Calculated properties

crystal & case & method & remark & energy of the segregated solute minus that of the solute on a substitutional site in bulk Cu [eV] \\
\hline
Ta segregated at the Σ9 (114)[1-10] symmetric tilt grain boundary in fcc Cu & Cu substitutional site, 1.0 Å off the boundary plane, 1 solute/1.08 nm² & r²SCAN & this method missed its lab check & -0.10 \\